First-principles data

formula & symmetry & system & theory & surface energy [J/m2] \\
\hline
Rh₂NpGe₂ (100) & I4/mmm & 4.0 Å thin film & r²SCAN & 1.52 \\